| crystal | case | functional | remark | result |
|---|---|---|---|---|
| Si replacing Co at the Σ3 (112)[11̄0] symmetrical tilt grain boundary in C1 CoSi₂ | one antisite per 1.04 nm² of boundary area | DFT-PBEsol | not checked against measurements | E_seg,min (from a substitutional site in bulk CoSi₂, negative if bound) -0.52 eV |
| Cu substituting for Co at the coincidence interface of Si-terminated CoSi2(111) with Ti(0001) | substituting on the most compressed Co site, one solute atom per 0.86 nm², matched at 7:12 surface cells, rotated by 10.9°, Ti strained by -2.2% and -2.2% | DFT (r2SCAN) | not checked against measurements; an idealized interface, with no sites tried inside the Ti; the partner has distorted; the host has moments that may be an artifact; the interface was relaxed in a higher electronic state | bulk-to-segregation-site energy difference for the solute, substitutional in bulk CoSi₂ as reference (negative = exothermic segregation) 0.27 eV |
| S substituting for Si at the coincidence interface of Si-terminated CoSi2(111) with two sheets of graphene | one solute atom per 1.10 nm², matched at 3:7 surface cells, rotated by 10.9°, graphene strained by 0.1% and 0.1% | RPBE+D4 | not checked against measurements; an idealized interface, with no sites tried inside the graphene | E_seg,min (from a substitutional site in bulk CoSi₂, negative if bound) -1.97 eV |
| P substituting for Co at the coincidence interface of Si-terminated CoSi2(111) with N-terminated WC-type TaN(0001) | solute replacing the most compressed Co atom, one per 0.86 nm², 7:12 surface-cell coincidence, 10.9° rotation, strain on TaN -2.2% and -2.2% | DFT (r2SCAN) | not checked against measurements; an idealized interface, with no sites tried inside the TaN; a lower structure may exist; the clean interface may be only metastable | bulk-to-segregation-site energy difference for the solute, substitutional in bulk CoSi₂ as reference (negative = exothermic segregation) 0.56 eV |
| substitution of Si by Ti at the coincidence interface formed by the Si-terminated (111) surface of CoSi₂ and the (0001) surface of β-Si₃N₄ | solute replacing the most compressed Si atom, one per 0.49 nm², 4:1 surface-cell coincidence, 0° rotation, strain on Si₃N₄ -1.2% and -1.2% | DFT (r2SCAN) | not checked against measurements; an idealized interface, with no sites tried inside the Si3N4 | bulk-to-segregation-site energy difference for the solute, substitutional in bulk CoSi₂ as reference (negative = exothermic segregation) 0.26 eV |